Relaxed structures from a DFT study of one triplet O2 molecule in amorphous As2Se3

They can include metastable forms, forms that only their symmetry keeps from distorting, and reference structures, such as a clean host or a free molecule. Many lattices were held, and may come from another functional. Learned potentials proposed many of the starting structures, and made any amorphous part.

A cell of the film with one added O2 (42 As, 2 O and 63 Se atoms, net moment 2 μB), relaxed in r2SCAN+rVV10:
107
Lattice="14.4986 0.0658 0.3982 0.066 14.5726 -0.5141 0.3982 -0.5143 14.3585" pbc="T T T"
O 1.639 9.65 -0.269
Se 4.483 5.646 0.205
As 11.82 3.5 0.423
Se 7.725 3.228 0.527
Se 8.506 13.646 0.537
As 0.938 13.919 0.542
Se 12.416 7.081 0.896
As 8.784 8.6 1.299
Se 3.219 14.119 1.293
As 14.494 5.974 1.426
Se 0.27 11.74 1.455
Se 10.993 1.566 1.605
Se 2.663 3.379 1.552
Se 13.764 3.668 1.827
Se 10.035 10.56 1.801
As 4.913 4.167 2.031
Se 3.791 10.284 1.999
As 6.969 12.902 2.229
As 8.923 2.384 2.504
As 9.718 4.756 2.813
As 3.392 8.004 2.805
Se 6.805 8.437 2.808
Se 1.061 8.523 3.116
Se 5.904 0.472 3.206
Se 11.491 13.23 3.211
Se 10.177 7.839 3.734
As 5.446 10.41 3.716
Se 7.586 5.161 3.849
Se 14.536 6.489 3.793
As 2.168 3.71 3.921
As 13.779 12.688 3.869
As 2.193 -0.078 3.965
Se 4.095 5.144 4.178
Se 8.182 13.053 4.319
Se 11.185 4.519 4.705
As 8.093 7.443 4.673
Se 3.633 12.987 4.707
Se 13.1 10.604 4.877
As 10.884 11.625 4.946
Se 13.633 1.723 5.003
Se 3.322 1.8 4.951
Se 4.371 8.668 4.982
As 11.211 2.155 5.143
As 1.721 11.732 5.499
As 6.505 0.129 5.61
Se 7.71 2.202 5.748
Se 7.678 10.393 6.45
Se 11.098 13.328 6.674
As 2.056 4.426 7.003
Se 2.453 6.774 6.963
Se 0.733 13.416 6.978
As 6.014 11.927 7.18
Se 11.08 6.793 7.348
As 13.815 2.16 7.365
Se 2.887 10.725 7.358
Se 14.156 4.565 7.466
Se 11.427 2.385 7.585
Se 8.175 4.812 7.757
Se 14.158 8.827 7.817
Se 7.554 13.703 7.905
As 8.129 2.418 8.121
Se 10.774 10.059 8.104
Se 3.778 -0.068 8.329
As 7.847 8.924 8.411
As 12.197 12.02 8.361
As 2.349 12.764 8.66
As 0.926 7.235 8.777
Se 5.448 8.648 8.76
As 10.21 5.245 8.971
As 12.115 8.266 8.987
Se 5.944 2.466 9.132
Se 2.713 4.101 9.336
As 5.543 10.916 9.495
As 5.722 0.147 9.782
Se 2.328 8.688 10.109
Se 7.845 10.621 10.117
Se 11.255 13.374 10.125
As 0.768 3.137 10.273
Se 9.294 6.911 10.529
Se 14.054 11.011 10.665
Se 1.554 0.9 10.902
Se 5.024 5.778 10.893
As 13.33 13.239 11.393
Se 8.828 3.655 11.535
As 3.116 7.01 11.713
As 4.014 13.557 11.677
Se 12.215 5.157 11.786
As 6.435 7.407 12.025
Se 8.226 0.203 12.15
Se 1.34 3.931 12.479
As 9.924 5.605 12.458
Se 11.806 8.788 12.617
Se 1.913 12.693 12.662
Se 4.513 8.663 12.782
Se 5.857 12.445 12.79
As 13.347 6.945 12.929
Se 4.548 1.159 12.981
Se 13.048 1.566 12.975
As 13.722 10.298 12.958
As 0.9 1.615 13.141
As 9.556 1.98 13.098
Se 12.707 12.392 13.59
As 6.582 0.082 13.96
Se 6.999 6.082 14.021
O 1.378 8.093 13.985
As 9.686 10.973 14.02
Se 7.784 9.502 14.08

A cell of the film with one added O2 (42 As, 2 O and 63 Se atoms, net moment 2 μB), relaxed in r2SCAN+rVV10:
107
Lattice="14.4986 0.0658 0.3982 0.066 14.5726 -0.5141 0.3982 -0.5143 14.3585" pbc="T T T"
Se 4.526 5.462 0.097
As 11.701 3.492 0.417
As 0.916 13.986 0.545
Se 8.339 13.831 0.552
Se 7.686 3.176 0.652
Se 12.317 7.188 0.965
As 8.551 8.784 1.054
Se 3.206 14.124 1.302
Se 2.611 3.298 1.384
As 14.403 6.075 1.358
Se 0.203 11.804 1.407
Se 11.013 1.602 1.748
Se 13.735 3.734 1.671
Se 9.766 10.711 1.732
Se 3.531 10.494 1.914
As 4.815 4.101 2.038
As 6.839 13.028 2.251
Se 6.495 8.508 2.401
As 8.896 2.353 2.622
As 3.238 8.145 2.585
As 9.581 4.773 2.859
Se 0.907 8.611 2.902
Se 5.877 0.607 3.321
Se 11.421 13.238 3.27
Se 9.795 7.891 3.419
As 5.295 10.492 3.522
As 1.918 3.731 3.687
Se 14.472 6.557 3.722
Se 7.431 5.123 3.916
As 13.733 12.724 3.86
As 2.157 -0.128 3.976
Se 3.795 5.253 3.996
As 7.67 7.536 4.338
Se 8.091 12.984 4.324
Se 13.731 1.779 4.664
Se 11.168 4.655 4.68
Se 3.726 13.038 4.697
Se 4.191 8.754 4.789
Se 3.094 1.899 4.902
Se 13.11 10.632 4.893
As 10.867 11.595 4.978
As 11.359 2.296 5.13
As 1.897 11.626 5.476
As 6.564 0.148 5.72
Se 7.911 2.129 5.831
O 10.088 7.702 6.279
Se 7.771 10.319 6.604
Se 0.469 4.375 6.674
O 8.98 7.281 6.68
Se 11.022 13.252 6.751
Se 0.79 13.262 6.912
As 14.296 2.089 6.993
As 2.831 4.338 7.132
Se 2.915 6.749 7.164
As 6.12 11.898 7.198
Se 3.073 10.71 7.37
Se 11.964 2.547 7.494
Se 8.551 4.659 7.768
Se 14.409 8.715 7.841
Se 11.999 6.305 7.907
Se 7.628 13.73 7.876
Se 10.963 9.865 8.124
As 8.369 2.294 8.198
Se 3.832 -0.03 8.302
As 12.167 11.961 8.421
As 2.434 12.761 8.614
As 7.991 9.079 8.721
As 1.161 7.084 8.779
Se 5.582 8.76 9.062
Se 6.154 2.462 9.162
As 12.461 8.27 9.218
As 10.448 5.031 9.251
Se 2.929 3.944 9.537
As 5.642 11.087 9.584
As 5.778 0.154 9.766
As 0.778 3.175 10.142
Se 2.335 8.61 10.236
Se 7.946 10.93 10.249
Se 11.073 13.128 10.231
Se 9.398 6.797 10.592
Se 14.077 10.985 10.738
Se 1.302 0.863 10.776
Se 5.087 5.799 10.903
As 13.197 13.187 11.415
As 3.86 13.615 11.606
Se 8.84 3.582 11.667
As 3.106 6.876 11.769
Se 12.245 5.128 11.966
As 6.408 7.45 12.13
Se 8.089 0.191 12.191
Se 1.205 3.881 12.409
As 9.925 5.542 12.593
Se 1.785 12.769 12.637
Se 11.697 8.855 12.683
Se 4.396 1.243 12.828
Se 5.637 12.526 12.835
Se 12.858 1.544 12.95
As 0.731 1.575 13.036
As 13.258 7.04 13.011
Se 4.408 8.496 13.005
As 13.672 10.279 13.028
As 9.483 1.879 13.22
Se 12.675 12.384 13.65
As 6.371 0.169 13.942
Se 7.561 9.805 13.915
Se 7.043 5.949 13.989
As 9.511 11.203 13.95

A cell of the film with one added O2 (42 As, 2 O and 63 Se atoms, net moment 2 μB), relaxed in r2SCAN+rVV10:
107
Lattice="14.4986 0.0658 0.3982 0.066 14.5726 -0.5141 0.3982 -0.5143 14.3585" pbc="T T T"
Se 4.446 5.466 0.149
As 11.859 3.475 0.43
Se 8.527 13.618 0.513
As 1.064 13.903 0.49
Se 7.766 3.107 0.617
Se 12.548 7.05 0.893
As 0.104 5.827 0.989
As 8.842 8.593 1.205
Se 0.403 11.692 1.286
Se 3.338 14.059 1.272
Se 2.658 3.269 1.526
Se 11.073 1.519 1.601
Se 10.117 10.549 1.652
Se 13.803 3.617 1.83
As 4.894 4.086 2.035
Se 3.898 10.284 1.954
As 7.05 12.858 2.249
As 9 2.246 2.569
As 3.558 7.951 2.673
Se 6.901 8.474 2.749
As 9.751 4.644 2.841
Se 1.221 8.486 2.879
Se 11.651 13.316 3.099
Se 5.984 0.431 3.207
Se 0.168 6.428 3.331
Se 10.222 7.669 3.49
As 5.478 10.394 3.733
As 13.937 12.674 3.689
Se 7.595 5.105 3.819
As 2.263 -0.04 3.91
As 2.147 3.671 3.891
Se 4.024 5.173 4.126
Se 8.27 13.032 4.338
As 8.16 7.382 4.559
Se 13.221 10.631 4.704
As 10.986 11.63 4.695
Se 3.625 12.999 4.695
Se 11.197 4.486 4.76
Se 3.405 1.829 4.905
Se 4.444 8.57 4.903
Se 13.588 1.636 5.165
As 11.175 2.124 5.212
As 1.676 11.756 5.42
As 6.549 0.083 5.616
Se 7.672 2.2 5.798
O 10.205 8.957 6.179
O 11.226 9.619 6.45
Se 7.707 10.387 6.567
Se 10.95 13.079 6.668
Se 2.169 6.831 6.814
As 1.822 4.474 6.886
Se 0.651 13.369 6.947
As 5.995 11.911 7.169
Se 2.82 10.681 7.261
As 13.679 2.147 7.512
Se 13.935 4.568 7.498
Se 10.954 6.718 7.619
Se 11.278 2.274 7.663
Se 8.016 4.825 7.858
Se 13.862 8.821 7.912
Se 7.506 13.685 7.946
As 8.014 2.431 8.188
Se 3.738 -0.107 8.278
As 12.121 11.818 8.364
As 7.819 8.983 8.572
As 2.311 12.714 8.593
As 0.747 7.219 8.73
Se 5.391 8.625 8.76
Se 5.823 2.446 9.162
Se 2.615 4.136 9.181
As 9.992 5.196 9.181
As 12.012 8.106 9.318
Se 10.664 10.125 9.442
As 5.353 10.903 9.446
As 5.644 0.119 9.779
Se 11.626 13.631 9.856
Se 2.177 8.643 10.056
As 0.734 3.137 10.223
Se 7.6 10.686 10.261
Se 14.22 11.06 10.606
Se 1.588 0.916 10.825
Se 9.119 6.868 10.764
Se 4.822 5.767 10.964
As 13.506 13.257 11.372
As 4.035 13.591 11.618
Se 8.741 3.609 11.701
As 2.818 6.92 11.669
Se 12.124 5.096 11.836
As 6.104 7.484 12.122
Se 8.25 0.13 12.152
Se 1.351 3.911 12.427
As 9.862 5.537 12.642
Se 11.973 8.747 12.619
Se 1.96 12.703 12.599
Se 5.818 12.413 12.76
As 13.412 6.837 12.912
As 13.883 10.274 12.885
Se 4.582 1.17 12.986
Se 13.064 1.549 12.956
Se 4.06 8.519 12.978
As 0.929 1.591 13.075
As 9.569 1.887 13.156
Se 12.74 12.307 13.495
As 6.59 0.026 13.95
As 9.667 10.966 13.912
Se 6.864 6.125 14.018
Se 7.762 9.516 14.035

A cell of the film with one added O2 (42 As, 2 O and 63 Se atoms, net moment 2 μB), relaxed in r2SCAN+rVV10:
107
Lattice="14.1079 -0.1771 -0.0477 -0.1862 14.6482 0.2747 -0.0532 0.2652 14.6009" pbc="T T T"
As 3.111 11.655 0.443
As 9.672 6.196 0.775
Se 4.76 9.915 0.767
O 7.137 3.729 0.924
Se 0.147 6.215 0.88
As 10.667 12.498 0.877
Se 2.38 6.989 1.035
Se 8.69 0.471 1.264
Se 2.592 0.44 1.435
As 4.618 1.799 1.448
As 12.448 0.689 1.515
Se 12.44 11.101 1.712
O 7.685 3.282 1.942
Se 10.421 8.183 1.873
As 0.182 12.875 2.031
Se 3.851 4.018 2.088
Se 6.484 6.504 2.102
Se 8.748 11.446 2.102
Se 5.503 13.328 2.142
Se 1.712 11.009 2.321
Se 13.602 2.433 2.714
As 10.413 1.423 2.766
As 7.723 13.568 3.132
As 6.997 8.518 3.314
As 12.053 7.422 3.525
Se 11.16 5.189 3.652
As 7.687 5.29 3.9
Se 4.764 9.486 3.851
As 1.083 1.217 3.957
As 4.17 13.459 4.163
Se -0.079 13.634 4.331
Se 4.273 1.245 4.396
Se 3.179 6.745 4.618
Se 10.281 14.356 4.681
As 1.886 4.718 5.03
As 6.59 1.737 5.11
Se 13.837 10.278 5.168
Se 6.089 4.116 5.301
Se 7.377 7.231 5.312
Se 10.892 8.631 5.275
As 12.233 4.444 5.709
Se 5.885 12.885 5.747
Se 0.045 6.079 5.894
Se 9.464 2.671 6.041
As 2.018 10.626 6.007
Se 0.154 1.804 6.147
Se 5.062 9.426 6.161
As 12.929 8.608 6.609
As 10.909 0.89 6.737
As 3.743 7.473 6.859
Se 3.039 4.074 7.02
Se 11.001 5.742 7.342
As 10.974 11.553 7.383
As 4.579 14.094 7.415
Se 6.314 1.306 7.496
As 2.15 1.847 7.476
Se 8.622 10.866 7.507
Se 1.621 12.468 7.56
Se 1.907 8.891 7.669
As 9.703 3.889 8.179
Se 9.103 14.23 8.247
Se 12.084 9.794 8.555
Se 6.507 8.415 8.676
As 8.919 8.781 8.663
As 13.735 4.034 8.918
Se 11.31 2.384 9.076
Se 5.073 12.57 9.227
Se 12.708 14.055 9.438
Se 1.166 6.138 9.46
As 2.79 11.769 9.538
As 10.622 12.795 9.473
Se 1.109 2.341 9.568
Se 6.124 4.415 10.265
Se 9.348 6.109 10.541
Se 3.9 7.383 10.486
Se 1.951 13.773 10.659
Se 6.435 0.695 10.787
As 8.553 1.93 10.796
Se 8.997 9.778 10.885
As 6.184 8.062 11.006
As 13.869 12.647 11.003
Se 12.793 4.35 11.108
As 4.108 5.152 11.424
As 7.537 13.394 11.581
As 0.631 5.907 11.763
Se 13.783 7.926 11.896
Se 5.554 10.224 11.878
As 7.609 5.244 11.991
As 10.084 7.916 12.041
Se 9.504 14.711 12.078
As 13.143 1.277 12.306
Se 8.586 3.214 12.836
Se 1.114 2.487 13.046
Se 1.994 10.657 13.247
Se 13.358 13.6 13.21
As 3.86 9.113 13.286
Se 9.972 11.524 13.492
As 2.569 0.667 13.559
Se 4.498 2.101 13.566
Se 5.068 5.796 13.561
Se 8.394 7.827 13.775
Se 6.583 13.22 13.813
Se 11.536 5.866 13.991
Se 11.702 2.038 14.117
As 12.898 7.877 14.125
As 7.668 11.157 14.379
As 2.964 5.141 14.622

A cell of the film with one added O2 (42 As, 2 O and 63 Se atoms, net moment 2 μB), relaxed in r2SCAN+rVV10:
107
Lattice="14.1079 -0.1771 -0.0477 -0.1862 14.6482 0.2747 -0.0532 0.2652 14.6009" pbc="T T T"
As 2.975 4.797 0.092
As 3.017 11.65 0.416
Se 4.673 9.907 0.667
As 9.66 6.251 0.83
Se 0.092 6.157 0.914
As 10.644 12.534 0.971
Se 2.335 6.896 1.116
Se 8.437 0.66 1.282
As 12.334 0.774 1.345
Se 2.547 0.47 1.364
As 4.651 1.7 1.475
Se 12.392 11.106 1.775
Se 10.47 8.226 1.929
Se 6.336 6.367 1.961
As 0.138 12.872 2.044
Se 3.924 3.943 2.109
Se 8.676 11.552 2.148
Se 5.454 13.283 2.165
Se 1.67 11.007 2.33
As 10.307 1.577 2.598
Se 13.5 2.429 2.649
As 6.995 8.403 3.072
As 7.688 13.684 3.184
As 7.631 5.119 3.65
As 12.086 7.409 3.578
Se 11.119 5.203 3.661
Se 4.834 9.413 3.788
As 1.015 1.23 3.862
As 4.109 13.397 4.168
Se -0.116 13.65 4.324
Se 4.192 1.178 4.424
Se 10.273 14.454 4.431
Se 3.103 6.76 4.572
As 6.529 1.704 5.044
As 1.801 4.733 4.97
Se 7.579 7.114 5.021
Se 6.103 4.092 5.218
Se 13.921 10.26 5.244
Se 10.982 8.581 5.392
As 12.125 4.43 5.73
Se 5.774 12.827 5.809
Se -0.036 6.049 5.945
Se 0.083 1.866 6.031
Se 9.45 2.581 5.989
As 2.133 10.576 6.003
Se 5.211 9.27 6.082
As 13.027 8.596 6.712
As 10.916 0.838 6.755
As 3.804 7.388 6.803
Se 3.018 4.051 6.901
Se 10.811 5.692 7.347
Se 6.384 1.338 7.427
As 2.05 1.864 7.376
As 4.565 14.203 7.441
Se 8.614 10.746 7.499
As 10.953 11.475 7.455
Se 1.774 12.455 7.522
Se 2.069 8.877 7.698
As 9.57 3.771 8.139
Se 9.081 14.149 8.186
Se 6.517 8.249 8.649
Se 12.1 9.752 8.645
As 8.908 8.719 8.739
As 13.555 4.071 8.819
Se 11.226 2.255 8.966
Se 0.92 2.378 9.411
Se 0.97 6.168 9.381
Se 5.116 12.936 9.411
Se 12.689 13.949 9.432
As 2.917 11.836 9.547
As 10.57 12.753 9.502
O 4.098 2.26 9.641
Se 6.25 4.421 10.439
Se 3.844 7.21 10.414
O 4.079 1.437 10.561
Se 1.882 13.743 10.641
Se 9.347 6.056 10.744
Se 7.119 1.141 10.884
Se 8.885 9.766 10.934
As 6.075 8.011 10.981
As 13.841 12.567 11.041
Se 12.716 4.261 11.08
As 4.125 5.039 11.457
As 9.125 2.3 11.592
As 0.563 5.818 11.701
As 7.942 13.677 11.708
Se 5.366 10.182 11.764
Se 13.764 7.848 11.917
As 10.068 7.971 12.111
As 13.337 1.253 12.178
As 7.551 5.411 12.235
Se 9.968 0.205 12.453
Se 1.356 2.429 12.831
As 3.712 9.103 13.225
Se 13.467 13.608 13.241
Se 1.846 10.658 13.251
As 2.727 0.606 13.501
Se 4.684 2.006 13.608
Se 8.356 3.543 13.562
Se 4.97 5.82 13.592
Se 9.964 11.571 13.566
Se 6.562 13.276 13.711
Se 11.985 2.292 13.931
Se 8.396 7.935 13.853
Se 11.482 5.91 14.011
As 12.913 7.867 14.167
As 7.637 11.271 14.395

A cell of the film with one added O2 (42 As, 2 O and 63 Se atoms, net moment 2 μB), relaxed in r2SCAN+rVV10:
107
Lattice="14.1079 -0.1771 -0.0477 -0.1862 14.6482 0.2747 -0.0532 0.2652 14.6009" pbc="T T T"
O 13.353 3.169 0.246
As 2.941 11.61 0.318
Se 4.726 10.014 0.635
As 9.675 6.337 0.808
Se 0.193 6.604 0.83
Se 2.488 7.117 0.833
As 10.641 12.918 0.918
O 0.256 3.446 0.984
Se 8.255 0.505 1.058
Se 2.288 0.657 1.406
As 4.405 1.87 1.368
Se 12.341 11.325 1.684
Se 6.346 6.294 1.923
Se 3.684 4.109 1.959
Se 10.422 8.264 2
As 0.139 12.919 2.032
Se 4.982 13.42 1.99
Se 8.08 11.418 2.111
Se 1.605 10.988 2.25
As 9.533 1.671 2.771
As 11.523 0.217 2.938
As 7.22 13.535 2.888
As 7.008 8.341 3.026
Se 12.818 2.126 3.473
As 12.017 7.412 3.637
As 7.594 5.082 3.655
Se 4.856 9.409 3.705
Se 11.043 5.225 3.926
As 0.789 1.222 4.129
As 3.745 13.583 4.076
Se 4.042 1.361 4.37
Se -0.091 13.542 4.42
Se 3.266 6.742 4.499
Se 9.732 0.077 4.589
As 6.394 1.715 4.948
As 2.008 4.724 5.047
Se 7.508 7.074 5.02
Se 13.95 10.154 5.128
Se 6.027 4.088 5.207
Se 10.926 8.699 5.383
Se 5.517 12.853 5.522
Se 0.158 6.129 5.808
As 12.346 4.502 5.873
As 2.165 10.462 5.875
Se 5.283 9.335 5.997
Se 0.34 1.664 6.46
Se 9.472 2.895 6.491
As 3.959 7.4 6.719
As 12.975 8.616 6.665
As 10.976 1.133 7.12
Se 3.047 4.268 7.148
Se 6.408 1.229 7.324
As 11.049 11.652 7.422
Se 1.874 12.319 7.422
As 4.568 14.086 7.382
As 2.476 1.918 7.501
Se 8.706 10.946 7.485
Se 2.131 8.776 7.581
Se 11.395 5.818 7.68
Se 9.201 14.28 8.426
As 9.988 4.093 8.564
Se 6.637 8.426 8.628
Se 12.183 9.892 8.574
As 9.016 8.933 8.752
Se 5.379 12.498 9.003
As -0.028 4.118 9.082
Se 11.505 2.317 9.247
As 3.144 11.599 9.365
Se 12.967 13.969 9.361
Se 1.284 6.144 9.56
As 10.796 12.831 9.562
Se 1.496 2.256 9.665
Se 6.43 4.603 10.209
Se 3.997 7.358 10.39
Se 2.29 13.591 10.486
As 0.153 12.468 10.6
Se 6.37 0.894 10.732
Se 9.577 6.418 10.725
As 8.515 2.048 10.765
Se 8.951 10.046 10.927
As 6.217 8.186 10.96
Se 12.996 4.207 11.171
As 4.293 5.12 11.265
As 7.407 13.56 11.577
Se 13.589 7.956 11.725
Se 5.396 10.342 11.67
As 0.608 6.019 11.839
Se 9.569 0.186 11.873
As 7.796 5.421 12.037
As 10.063 8.309 12.219
As 13.026 0.307 12.311
Se 0.864 1.896 12.767
Se 8.746 3.339 12.786
Se 13.647 12.716 12.866
As 3.903 9.115 13.195
Se 1.907 10.48 13.162
Se 4.246 2.133 13.495
Se 5.106 5.681 13.48
Se 9.948 11.948 13.543
As 2.539 0.431 13.601
Se 6.389 13.383 13.773
Se 8.349 8.053 13.917
Se 11.547 6.091 14.035
As 12.846 8.145 14.014
As 7.626 11.387 14.323
As 2.91 5.19 14.442
Se 12.125 0.461 14.555

A cell of the film with one added O2 (42 As, 2 O and 63 Se atoms, net moment 2 μB), relaxed in r2SCAN+rVV10:
107
Lattice="14.1079 -0.1771 -0.0477 -0.1862 14.6482 0.2747 -0.0532 0.2652 14.6009" pbc="T T T"
As 3.046 11.664 0.417
Se 4.708 9.915 0.625
As 10.662 12.546 0.732
As 9.691 6.16 0.934
Se 0.132 6.171 1.02
Se 2.368 6.945 1.092
Se 8.502 0.63 1.273
Se 2.568 0.442 1.408
As 4.638 1.738 1.415
As 12.337 0.717 1.474
Se 12.356 11.143 1.714
Se 8.674 11.481 1.793
Se 6.31 6.372 1.977
Se 10.469 8.159 2.013
As 0.129 12.884 2.029
Se 3.881 3.957 2.072
Se 5.46 13.291 2.074
Se 1.667 11.018 2.317
As 10.307 1.522 2.704
Se 13.523 2.408 2.724
As 7.001 8.423 3.046
As 7.703 13.542 3.018
As 7.633 5.153 3.662
As 12.108 7.378 3.667
Se 11.16 5.171 3.768
Se 4.86 9.465 3.78
As 1.04 1.201 3.928
As 4.17 13.435 4.125
Se -0.124 13.624 4.333
Se 4.26 1.22 4.357
Se 3.138 6.807 4.582
O 9.527 11.21 4.633
Se 10.19 14.435 4.582
O 8.389 10.773 4.853
As 6.584 1.744 5.035
As 1.856 4.778 5.013
Se 7.591 7.163 5.013
Se 6.107 4.119 5.222
Se 13.911 10.238 5.274
Se 11.02 8.531 5.507
Se 5.899 12.906 5.713
As 12.206 4.433 5.834
Se 9.475 2.66 6.05
Se 0.024 6.08 6.007
As 2.124 10.625 6.01
Se 0.164 1.844 6.125
Se 5.255 9.342 6.071
As 10.925 0.88 6.729
As 3.857 7.459 6.802
As 13.066 8.608 6.809
Se 3.08 4.107 6.944
Se 6.373 1.362 7.422
As 2.168 1.901 7.438
Se 10.923 5.716 7.447
As 4.619 14.179 7.371
As 10.928 11.491 7.533
Se 1.745 12.502 7.524
Se 2.13 8.941 7.722
Se 8.578 10.867 7.875
As 9.664 3.806 8.227
Se 9.127 14.198 8.242
Se 6.565 8.187 8.656
Se 12.123 9.801 8.721
As 8.945 8.699 8.815
As 13.665 4.043 8.908
Se 11.301 2.281 9.034
Se 5.159 12.788 9.268
Se 0.958 6.244 9.426
Se 12.771 14.061 9.41
Se 1.14 2.421 9.528
As 2.906 11.861 9.532
As 10.664 12.846 9.551
Se 6.171 4.393 10.358
Se 3.822 7.213 10.373
Se 1.998 13.846 10.623
Se 6.69 1.001 10.766
Se 9.351 5.967 10.755
As 6.055 7.994 10.974
Se 8.9 9.629 11.046
As -0.166 12.836 11.028
Se 12.765 4.277 11.135
As 8.725 2.216 11.306
As 4.064 5.031 11.404
As 7.69 13.609 11.49
As 0.598 5.859 11.748
Se 5.32 10.192 11.66
Se 13.754 7.859 12.019
Se 9.753 0.189 12.113
As 7.49 5.343 12.174
As 10.082 7.824 12.191
As 13.192 1.26 12.256
Se 1.183 2.446 12.968
As 3.707 9.139 13.184
Se 1.865 10.712 13.23
Se 13.398 13.584 13.198
Se 10.024 11.564 13.326
Se 8.247 3.389 13.389
As 2.588 0.608 13.534
Se 4.55 1.999 13.537
Se 4.94 5.796 13.539
Se 6.522 13.238 13.592
Se 8.405 7.777 13.925
Se 11.781 2.126 14.048
Se 11.522 5.814 14.128
As 7.679 11.21 14.103
As 12.889 7.821 14.259
As 2.887 5.096 14.657

A cell of the film with one added O2 (42 As, 2 O and 63 Se atoms, net moment 2 μB), relaxed in r2SCAN+rVV10:
107
Lattice="14.1079 -0.1771 -0.0477 -0.1862 14.6482 0.2747 -0.0532 0.2652 14.6009" pbc="T T T"
As 2.913 4.819 0.09
As 3.177 11.625 0.4
Se 4.712 9.783 0.677
As 9.67 6.185 0.837
As 10.723 12.547 0.801
Se 0.067 6.182 0.931
Se 2.31 6.929 1.112
Se 2.684 0.375 1.363
Se 8.56 0.66 1.369
As 12.411 0.735 1.387
As 4.694 1.759 1.435
Se 12.466 11.155 1.683
Se 10.453 8.184 1.903
As 0.265 12.889 1.855
Se 6.329 6.397 1.991
Se 3.856 3.943 2.108
Se 8.82 11.536 2.074
Se 5.577 13.278 2.214
Se 1.756 11.023 2.269
Se 13.665 2.487 2.458
As 10.435 1.55 2.711
As 7.015 8.429 3.102
As 7.797 13.623 3.191
As 12.077 7.424 3.573
As 1.139 1.319 3.738
As 7.627 5.145 3.676
Se 11.14 5.21 3.71
Se 4.882 9.471 3.844
Se 0.022 13.714 4.104
As 4.231 13.406 4.228
Se 4.268 1.188 4.407
Se 3.128 6.812 4.588
Se 10.374 14.478 4.605
As 1.793 4.797 4.98
Se 7.593 7.137 5.049
As 6.574 1.748 5.135
Se 6.079 4.127 5.229
Se 13.951 10.271 5.174
Se 10.951 8.657 5.336
As 12.159 4.511 5.804
Se 0.122 2.051 5.865
As 2.162 10.519 5.942
Se 5.927 12.932 5.865
Se 9.441 2.697 6.008
Se -0.013 6.141 5.971
Se 5.248 9.295 6.138
O 12.868 13.668 6.5
As 12.967 8.682 6.681
As 10.869 0.938 6.793
As 3.812 7.415 6.82
Se 3.026 4.08 6.896
O 13.185 12.62 7.081
As 2.024 1.898 7.315
Se 10.847 5.803 7.388
As 10.726 11.506 7.446
Se 1.956 12.477 7.39
Se 6.318 1.457 7.53
As 4.618 14.217 7.488
Se 2.046 8.886 7.689
Se 8.41 10.787 7.663
As 9.555 3.908 8.153
Se 9.002 14.266 8.242
Se 11.988 9.828 8.594
Se 6.488 8.099 8.668
As 8.85 8.69 8.726
As 13.579 4.07 8.865
Se 11.159 2.405 9.073
Se 0.963 2.361 9.402
Se 1.005 6.17 9.398
Se 5.112 12.813 9.404
As 2.878 11.837 9.518
As 10.435 12.797 9.529
Se 12.471 14.138 9.636
Se 6.116 4.345 10.388
Se 3.81 7.217 10.424
Se 1.843 13.808 10.53
Se 9.286 5.964 10.699
Se 6.592 0.86 10.857
Se 8.861 9.662 10.947
As 6.062 7.964 11.004
As 13.787 12.639 10.969
Se 12.742 4.301 11.111
As 8.611 2.147 11.295
As 4.029 5.027 11.444
As 7.648 13.515 11.64
As 0.593 5.859 11.721
Se 5.394 10.159 11.739
Se 13.768 7.882 11.934
Se 9.704 0.167 12.144
As 10.045 7.847 12.085
As 13.248 1.251 12.236
As 7.46 5.329 12.164
Se 1.245 2.435 12.949
As 3.718 9.095 13.186
Se 1.943 10.744 13.201
Se 13.431 13.582 13.209
Se 8.257 3.382 13.37
As 2.692 0.62 13.489
Se 9.971 11.526 13.459
Se 4.629 2.043 13.563
Se 4.917 5.789 13.578
Se 8.383 7.814 13.837
Se 6.536 13.187 13.795
Se 11.791 2.132 13.976
Se 11.495 5.846 14.021
As 12.867 7.855 14.155
As 7.696 11.191 14.401
